Simulation summary

r²SCAN gives the orthorhombic NiSbF(100) surface [Pmmn] (top layer NiSbF, then NiSbF) a specific surface energy of 0.3 J/m^2.
r²SCAN predicts that the antifluorite dimagnesium carbide(110) surface (top layer a half-occupied layer of Mg₂C, then Mg₂C) has a specific surface energy of 1.3 J/m^2.
r²SCAN predicts that the hexagonal La₅Pb₃(10-10) surface [P6₃/mcm] (top layer Pb, then La) has a specific surface energy of 0.8 J/m^2.
r²SCAN predicts that the (100) surface of DyPt2Ge2 [P4/nmm] (ending in DyPt2Ge2 over DyPt2Ge2) has a specific surface energy of 1.1 J/m^2.
r²SCAN gives the orthorhombic LuGa₂(011) surface [Imma] (top layer Ga, then Ga and Lu) a specific surface energy of 1.1 J/m^2.
r²SCAN predicts that the triclinic Zn₃(HPO₄)(SeO₃)₂·H₂O(011) surface [P-1] (top layer ZnHSe, then O) has a specific surface energy of 0.4 J/m^2.
r²SCAN gives the hexagonal Ca₃Mg₃In₂Ga(10-10) surface [P-62m] (top layer Ca, then In) a specific surface energy of 0.9 J/m^2.
r²SCAN gives the inverse Heusler Fe₂CoGa(110) surface (top layer Fe₂CoGa, then Fe₂CoGa) a specific surface energy of 1.9 J/m^2.